Calculated properties

## Fe<sub>4</sub>PrB<sub>4</sub> (P4<sub>2</sub>/n, No. 86), without spin polarization
r2SCAN results
density: 7.21 g/cc
density of states at the Fermi level: 0.711 per eV per atom

## CdAg<sub>2</sub>SiTeS<sub>3</sub> (Cm, No. 8)
r2SCAN results
density: 4.98 g/cc
formation energy with respect to competing phases: 72 meV per atom
E<sub>coh</sub> per atom: 3.29 eV per atom

## pyrite-type magnesium peroxide
r2SCAN results
density: 3.31 g/cc
formation energy with respect to competing phases: 121 meV per atom
E<sub>coh</sub> per atom: 4.33 eV per atom
expt.: density = 3.3 g/cm³, cohesive energy = 303.6 kcal/mol (single crystal, atomization enthalpy at 298.15 K)

## FeO (C2/c)
r2SCAN+U+rVV10 results
density: 5.86 g/cc
formation energy with respect to competing phases: 2 meV per atom
expt.: FeO (Fm-3m): density = 5900 kg/m³, or 5.9 g/cm³ (293 K)

## Co<sub>20</sub>V<sub>3</sub>B<sub>6</sub> (Fm-3m, No. 225)
r2SCAN results
density: 8.30 g/cc
formation energy with respect to competing phases: 65 meV per atom
E<sub>coh</sub> per atom: 5.21 eV per atom
density of states at the Fermi level: 0.79 per eV per atom

## ZnCaSi<sub>2</sub>O<sub>6</sub> clinopyroxene
r2SCAN results
density: 3.85 g/cc
formation energy with respect to competing phases: 9 meV per atom
E<sub>coh</sub> per atom: 5.85 eV per atom

## fluoborite (Mg<sub>3</sub>BO<sub>3</sub>F<sub>3</sub>)
r2SCAN results
density: 3.02 g/cc
formation energy with respect to competing phases: -21 meV per atom
E<sub>coh</sub> per atom: 5.59 eV per atom
expt.: density = 2.96 g/cm³ (nocerine)

## manganese antimonate (MnSb<sub>2</sub>O<sub>6</sub>) (P321, No. 150)
r2SCAN+U results
density: 6.13 g/cc
formation energy with respect to competing phases: -39 meV per atom